DFT results

Compound & Space group & Theory & Result \\
\hline
iron tin sulfide (Fe₃Sn₂S₂) & R3̄m & r²SCAN & Fe 3d orbital occupancy per atom 6.7; normalized first moment of the occupied Fe 3d projected density of states about E_F -3.18 eV; Sn 5s orbital occupancy per atom 1.7; normalized first moment of the occupied Sn 5s projected density of states about E_F -7.78 eV; Sn 5p orbital occupancy per atom 2.6; normalized first moment of the occupied Sn 5p projected density of states about E_F -3.92 eV \\
skutterudite ThPt₄Ge₁₂ & - & r²SCAN & Ge 4s orbital occupancy per atom 1.4; normalized first moment of the occupied Ge 4s projected density of states about E_F -8.26 eV; Ge 4p orbital occupancy per atom 2.6; normalized first moment of the occupied Ge 4p projected density of states about E_F -3.25 eV \\
Ag₅SbO₅ & C2/m & r²SCAN & Ag 4d orbital occupancy per atom 9.8; silver 4d band centre (filled states only, valence band top at zero) -2.61 eV; Sb 5s orbital occupancy per atom 0.7; antimony 5s band centre (filled states only, valence band top at zero) -8.58 eV; Sb 5p orbital occupancy per atom 1.1; antimony 5p band centre (filled states only, valence band top at zero) -5.26 eV \\
cesium cadmium palladium chloride (Cs₂CdPdCl₆) & I4/mmm & r2SCAN+rVV10 & Cl 3p orbital occupancy per atom 5.6; chlorine 3p band centre (filled states only, valence band top at zero) -2.73 eV \\
Nb₂Te₄O₁₃ & P1̄ & r²SCAN & Nb 4d orbital occupancy per atom 2.5; niobium 4d band centre (filled states only, valence band top at zero) -4.07 eV; Te 5s orbital occupancy per atom 1.4; tellurium 5s band centre (filled states only, valence band top at zero) -8.02 eV; Te 5p orbital occupancy per atom 1.8; tellurium 5p band centre (filled states only, valence band top at zero) -4.42 eV \\
BaFe₂(PO₄)₂ & P3₁21 & r2SCAN+U & Ba 5p orbital occupancy per atom 6.0; barium 5p band centre (filled states only, valence band top at zero) -11.96 eV; Fe 3d orbital occupancy per atom 6.2; iron 3d band centre (filled states only, valence band top at zero) -3.23 eV; P 3p orbital occupancy per atom 1.0; phosphorus 3p band centre (filled states only, valence band top at zero) -6.56 eV \\
Y-Sn compound Y₆Sn₅ & Ibam & r²SCAN & Y 4d orbital occupancy per atom 2.0; normalized first moment of the occupied Y 4d projected density of states about E_F -1.72 eV; Sn 5s orbital occupancy per atom 1.4; normalized first moment of the occupied Sn 5s projected density of states about E_F -7.13 eV; Sn 5p orbital occupancy per atom 3.1; normalized first moment of the occupied Sn 5p projected density of states about E_F -1.81 eV \\
Mg3Ni8In & R3m & r²SCAN & Ni 3d orbital occupancy per atom 8.9; normalized first moment of the occupied Ni 3d projected density of states about E_F -1.90 eV; In 5s orbital occupancy per atom 1.4; normalized first moment of the occupied In 5s projected density of states about E_F -6.75 eV; In 5p orbital occupancy per atom 2.7; normalized first moment of the occupied In 5p projected density of states about E_F -4.09 eV \\
Sr-Pt-Zn compound Sr₂Pt₃Zn₆ & P6̄2m & r²SCAN & Pt 5d orbital occupancy per atom 9.5; normalized first moment of the occupied Pt 5d projected density of states about E_F -3.08 eV; Zn 3d orbital occupancy per atom 10; normalized first moment of the occupied Zn 3d projected density of states about E_F -7.40 eV \\
6H-LiBa₃Ir₂O₉ & - & r²SCAN & Ba 5p orbital occupancy per atom 5.9; barium 5p band centre (filled states only, valence band top at zero) -12.08 eV; Ir 5d orbital occupancy per atom 6.2; iridium 5d band centre (filled states only, valence band top at zero) -5.22 eV; O 2p orbital occupancy per atom 5.0; oxygen 2p band centre (filled states only, valence band top at zero) -3.74 eV \\
Rb4TlNp3Se8 & R-3m & r2SCAN+rVV10 & Rb 4p orbital occupancy per atom 6.0; normalized first moment of the occupied Rb 4p projected density of states about E_F -11.39 eV; Tl 6s orbital occupancy per atom 1.7; normalized first moment of the occupied Tl 6s projected density of states about E_F -4.45 eV; Tl 6p orbital occupancy per atom 1.2; Np 6d orbital occupancy per atom 2.0 \\
Tl₃OCl & P6₃/mmc & r2SCAN+rVV10 & Cl 3p orbital occupancy per atom 5.5; chlorine 3p band centre (filled states only, valence band top at zero) -2.61 eV \\
Sr-Ag-Zn-Sn compound Sr₂AgZn₄Sn₃ & P4̄m2 & r²SCAN & Ag 4d orbital occupancy per atom 9.9; normalized first moment of the occupied Ag 4d projected density of states about E_F -4.96 eV; Zn 3d orbital occupancy per atom 10; normalized first moment of the occupied Zn 3d projected density of states about E_F -7.69 eV; Sn 5s orbital occupancy per atom 1.7; normalized first moment of the occupied Sn 5s projected density of states about E_F -7.71 eV \\
Mg-Zr compound Mg₃Zr & P4/mmm & r²SCAN & Zr 4d orbital occupancy per atom 3.5; normalized first moment of the occupied Zr 4d projected density of states about E_F -1.19 eV \\
La4Ni3Ru & Pmm2 & r²SCAN & Ru 4d orbital occupancy per atom 7.5; normalized first moment of the occupied Ru 4d projected density of states about E_F -1.68 eV \\
Y-Mg-Fe compound Y₂MgFe & P4/mmm & r²SCAN & Y 4d orbital occupancy per atom 2.4; normalized first moment of the occupied Y 4d projected density of states about E_F -1.42 eV; Fe 3d orbital occupancy per atom 6.7; normalized first moment of the occupied Fe 3d projected density of states about E_F -2.28 eV \\
RaPo & Fm3̄m & r2SCAN+rVV10 & Po 6p orbital occupancy per atom 5.4; polonium 6p band centre (filled states only, valence band top at zero) -0.87 eV \\
Zr2CuP & Amm2 & r²SCAN & Zr 4d orbital occupancy per atom 3.2; normalized first moment of the occupied Zr 4d projected density of states about E_F -2.08 eV; Cu 3d orbital occupancy per atom 9.6; normalized first moment of the occupied Cu 3d projected density of states about E_F -3.78 eV; P 3p orbital occupancy per atom 3.9; normalized first moment of the occupied P 3p projected density of states about E_F -4.34 eV \\
Sr2CuF6 & I4/mmm & r2SCAN+U & Cu 3d orbital occupancy per atom 9.1; copper 3d band centre (filled states only, valence band top at zero) -3.58 eV; F 2p orbital occupancy per atom 5.8; fluorine 2p band centre (filled states only, valence band top at zero) -3.69 eV \\
BaEu(OH)₂Cl₂ & P3m1 & r²SCAN & Ba 5p orbital occupancy per atom 5.9; barium 5p band centre (filled states only, valence band top at zero) -14.61 eV; Eu 5d orbital occupancy per atom 0.8; europium 5d band centre (filled states only, valence band top at zero) -5.92 eV; Eu 4f orbital occupancy per atom 7.0; europium 4f band centre (filled states only, valence band top at zero) -0.15 eV \\
scandium iron aluminum silicide (Sc₃FeAl₃Si₂) & P6̄2m & r²SCAN & Si 3p orbital occupancy per atom 3.2; normalized first moment of the occupied Si 3p projected density of states about E_F -3.14 eV \\
K5Pb3As3 & Pnma & r2SCAN+rVV10 & K 3p orbital occupancy per atom 6.0; potassium 3p band centre (filled states only, valence band top at zero) -14.72 eV; Pb 6s orbital occupancy per atom 1.7; lead 6s band centre (filled states only, valence band top at zero) -8.02 eV; Pb 6p orbital occupancy per atom 2.4; As 4s orbital occupancy per atom 1.7 \\
Sr-La-In compound SrLa₆In₅ & Immm & r²SCAN & La 5d orbital occupancy per atom 2.2; normalized first moment of the occupied La 5d projected density of states about E_F -1.50 eV; La 4f orbital occupancy per atom 0.1; normalized first moment of the occupied La 4f projected density of states about E_F -0.83 eV; In 5s orbital occupancy per atom 1.2; normalized first moment of the occupied In 5s projected density of states about E_F -5.25 eV \\
C₅H₃ClN₆Pd & C2/c & r2SCAN+rVV10 & H 1s orbital occupancy per atom 0.7; hydrogen 1s band centre (filled states only, valence band top at zero) -5.90 eV; Cl 3p orbital occupancy per atom 5.5; chlorine 3p band centre (filled states only, valence band top at zero) -1.42 eV \\
Fe2Pd9Au & P4/mmm & r²SCAN & Fe 3d orbital occupancy per atom 6.3; normalized first moment of the occupied Fe 3d projected density of states about E_F -4.05 eV; Pd 4d orbital occupancy per atom 9.3; normalized first moment of the occupied Pd 4d projected density of states about E_F -2.76 eV; Au 5d orbital occupancy per atom 9.7; normalized first moment of the occupied Au 5d projected density of states about E_F -4.14 eV \\
scandium palladium germanide (ScPdGe) & P6̄2m & r²SCAN & Ge 4p orbital occupancy per atom 3.2; normalized first moment of the occupied Ge 4p projected density of states about E_F -3.05 eV \\
La3AuC & C2/m & r²SCAN & La 5d orbital occupancy per atom 2.1; La 4f orbital occupancy per atom 0.2; normalized first moment of the occupied La 4f projected density of states about E_F -1.65 eV; Au 5d orbital occupancy per atom 9.6; normalized first moment of the occupied Au 5d projected density of states about E_F -4.88 eV; C 2p orbital occupancy per atom 3.1 \\
C₈H₇NdO₉ & P1̄ & r2SCAN+rVV10 & O 2p orbital occupancy per atom 4.7; oxygen 2p band centre (filled states only, valence band top at zero) -3.17 eV \\
palladium aluminum boride (Pd₆Al₂B) & Fm3̄m & r²SCAN & Pd 4d orbital occupancy per atom 9.3; normalized first moment of the occupied Pd 4d projected density of states about E_F -3.80 eV; Al 3p orbital occupancy per atom 1.9; normalized first moment of the occupied Al 3p projected density of states about E_F -4.21 eV; B 2p orbital occupancy per atom 2.2; normalized first moment of the occupied B 2p projected density of states about E_F -5.98 eV \\
Y₄GeBi₂ & I4̄2d & r2SCAN+rVV10 & Bi 6s orbital occupancy per atom 1.6; normalized first moment of the occupied Bi 6s projected density of states about E_F -11.44 eV; Bi 6p orbital occupancy per atom 3.8; normalized first moment of the occupied Bi 6p projected density of states about E_F -2.99 eV \\
potassium neptunium vanadium chloride (KNpVCl₆) & P3̄1c & r2SCAN+U & K 3p orbital occupancy per atom 6.0; potassium 3p band centre (filled states only, valence band top at zero) -13.29 eV; Np 6d orbital occupancy per atom 1.6; Np 5f orbital occupancy per atom 4.2; neptunium 5f band centre (filled states only, valence band top at zero) -0.41 eV; V 3d orbital occupancy per atom 3.6 \\
bismuth scandium selenide (BiSc₆Se₄) & Cmcm & r²SCAN & Se 4p orbital occupancy per atom 4.7; normalized first moment of the occupied Se 4p projected density of states about E_F -5.15 eV \\